DFT results

## a-InGaO (In:Ga = 1:2), O atom (bonded to 2 In and 1 Ga; 3.59 Å from the defect) at interstitial H (charge -1; as H on metal; nearest metals In at 1.8 Å, In at 2.0 Å, Ga at 2.8 Å, In at 3.0 Å and In at 3.6 Å)
HSE06 on r2SCAN geometries results
remark: such values missed their lab check; a learned potential made the glass; usually not the lowest form at this charge; includes a lasting rearrangement of the glass
quadrupole coupling C_Q of ¹⁷O: 5.18 MHz

## gaseous GeH3(OSiMe3), name: (trimethylsiloxy)germane
ωB97M-V without VV10//ωB97X-D3(BJ) results
dipole moment: 0.83 D

## Si-O bond breaking by NH3(aq) in SiO2 modeled as a Si(OSiH3)(OH)2-OSiH3 cluster, 3 additional explicit H₂O, etchant at 1 mol L⁻¹, associative reaction path
B3LYP-D4/C-PCM results
remark: this method missed its lab check
Gibbs energy rise at 25 °C (between the two points that set ωB97M-V's barrier): 135.2 kJ/mol

## Si-I, point defect O_Si, charge-neutral defect, O relaxed from the lattice site to an interstitial-like position next to a vacancy
PBEsol (partly with r2SCAN force constants) + T-matrix and Boltzmann transport results
remark: the same calculation in r2SCAN missed its lab check; from a small supercell, whose images affect the defect strongly
threshold defect concentration (lowering the lattice thermal conductivity at 300 K by 10%): 1.3e+18 cm⁻³
threshold defect concentration (lowering the lattice thermal conductivity at 300 K by 50%): 3.1e+19 cm⁻³

## a-InGaZnO (In:Ga:Zn = 5:1:3) with one O atom replaced by N, where the host O had one 1.99 Å bond to Zn and two bonds to In of 2.05 and 2.09 Å
r2SCAN meta-GGA results
remark: a learned potential made the glass; not checked against measurements, and a related check on crystals missed; a single hole may be bound too weakly; one site in one model
transition level below conduction band (+1/0): 1.03 eV
transition level above valence band (+1/0): 0.05 eV

## an isolated pair of neutral Mg and Nb atoms, lowest electronic state found, classical scattering by the repulsive part of the potential, by centre-of-mass energy
scalar-relativistic MP2 results
remark: not checked against measurements; less sure, as one determinant describes the pair poorly
momentum-transfer cross section (at 300 eV): 2.06 Å²
momentum-transfer cross section (at 1000 eV): 0.997 Å²
momentum-transfer cross section (at 3000 eV): 0.468 Å²

## SiClF3* decomposition to SiClF2* + F* on the Si termination of C49-TiSi2(021) in the a < c < b cell setting
rev-vdW-DF2 results
remark: this method missed its lab check; DFT didn't follow the whole path
activation barrier from the adsorbed reactant: 0.53 eV
energy of the transition state relative to the gas-phase reactant: 0.29 eV

## amorphous HfO2, reaction Hf-O + NH3 → Hf-NH2 + H-O of one molecule with one Hf-O bond, at one 1.92 Å bond picked for a low transition state and for a low product, with the attacked Hf bonded to 7 O, and the leaving O to 2 Hf at an angle of 113° to the bond
r2SCAN+rVV10 results
remark: this method missed its lab check on reaction energies; a learned potential made the glass; other bonds change too; the search is unsure in glasses with a metal; the attacked bond doesn't fully break
reaction energy (from the free gas and the empty glass, negative if favourable): -0.46 eV